AsSbSe2Te, freestanding sheet, bilayer, parallel stacking, Se over Se by PBE+D3 (remark: doubtful) => ionization potential 5.14 eV
GaSe, freestanding sheet, bilayer, one layer rotated by 180°, Se at the hollow site by LDA => ionization potential 5.43 eV
Sb2Te3, freestanding sheet, parallel-stacked bilayer, Te on top of Sb by r2SCAN => ionization potential 4.73 eV
CdBr2, freestanding sheet, bilayer, 180° twist, Br on top of Br by LDA => ionization potential 7.23 eV
WSeTe, freestanding sheet by HSE06 (remark: doubtful) => ionization potential 5.66 eV
WTe2, freestanding sheet by PBEsol => ionization potential 4.77 eV
GaInS2, freestanding sheet by PBE+D3 (remark: doubtful) => ionization potential 6.17 eV
MoTe2, freestanding sheet, bilayer, one layer rotated by 180°, Te at the hollow site by optB86b-vdW => ionization potential 5.07 eV